First-principles data

* YAg8 in I4/mmm, tetragonal: PET-MAD-S 1.6 (machine-learned potential) heat of formation -0.07 eV per atom